Computed values

r2SCAN+rVV10 run on freestanding (101)-oriented tetragonal HfO2 (P42/nmc) thin film with a thickness of 5 cation layers, indexed on a 3.6 × 3.6 × 5.2 Å cell, with 1 HCl taken up on each face per 45 Å² cell (remark: not checked against measurements) finished: cation layer 1–2 spacing (surface layer = 1, avg. of both sides) = 2.924 angstrom, cation layer 2–3 spacing (surface layer = 1, avg. of both sides) = 2.935 angstrom